Simulation summary

r²SCAN+D4 gives the (11-20) surface of Si3C (P3m1) (3.4 Å film) a valence band maximum below the vacuum level of 4.75 eV.